Computed values

With PET-OMAD-S (machine-learned potential), we obtain for platinum ditelluride (P-3m1, No. 164) a shear modulus (Hill average) of 23.68 GPa, a Young's modulus (Hill average) of 63.09 GPa, an elastic constant C11 of 149.9 GPa, an elastic constant C12 of 54.09 GPa, an elastic constant C13 of 51.47 GPa and an elastic constant C33 of 51.52 GPa.
Calculations on rhombohedral elemental antimony (+1% biaxial strain in the (11-20) plane, other dimensions held) with LDA yield an energy relative to the unstrained cell of 1.849 meV/atom and a mean in-plane stress, positive in tension of 0.982 GPa.